Simulation summary

formula; symmetry; system; theory; remark; result
Rh5Ba2Ge4; Fmmm; neutral rhodium-on-germanium antisite defect, 33 atoms per supercell, pure elements as reference; r2SCAN meta-GGA; -; formation energy 1.9 eV
Ga2Mo2Hf; P4/mbm; -; PET-MAD-S 1.6 (machine-learned potential); -; "shear modulus (Hill average) 107.3 GPa; Young's modulus (Hill average) 264.4 GPa; elastic constant C11 305.5 GPa; elastic constant C12 110.2 GPa; elastic constant C13 88.43 GPa; elastic constant C33 297.2 GPa"
Mg3Rh3Bi; R-3m; Au substituting for Bi, 1 in 4; rVV10; -; density of states within about 0.4 eV of the Fermi level 0.285 states/eV per atom
GaCaLiN2; P21/c; (010) facet, film thickness 6.9 Å; HSE06 hybrid DFT; -; ionization potential 4.5 eV
RbCsO2Cl; Cm; -; mBEEF; -; density of states within about 0.2 eV of the Fermi level 1.908 states/eV per atom
InCu2Ca; Pmma; neutral indium-site vacancy, 32 atoms per supercell, pure elements as reference; MACE-MPA-0 (machine-learned potential); -; formation energy 1.2 eV
Ag3Pd4Te; I4/mmm; neutral palladium-site vacancy, 32-atom host supercell; HSE06 hybrid DFT; -; density of states within about 0.4 eV of the Fermi level 0.335 states/eV per atom
FeReP; -; (010)-oriented film, ≈8 Å thick, Fe → Cr substitution at the outermost Fe sites; r2SCAN meta-GGA; doubtful; work function 4.4 eV
ordered In0.5Ga0.5P0.5As0.5; P-4m2; neutral arsenic-on-phosphorus antisite defect (next to 4 Ga), 32 atoms per supercell, pure elements as reference; PET-OMat-S (machine-learned potential); -; formation energy 0.1 eV
Zr6SiSb2; P-62m; (10-10) surface, 6.5 Å film; PET-MAD-S 1.6 (machine-learned potential); -; surface energy 1.5 J/m²
Ta3B4; Immm; ruthenium on the tantalum site (7-fold site), 1 of 15 replaced; r²SCAN+SOC; -; density of states within about 0.4 eV of the Fermi level 0.285 states/eV per atom
AlAg6; R-3; neutral aluminum-site vacancy, 28-atom cell, Al-rich growth conditions; HSE06 hybrid DFT; doubtful: it includes the strain energy of another functional's geometry; formation energy 1.1 eV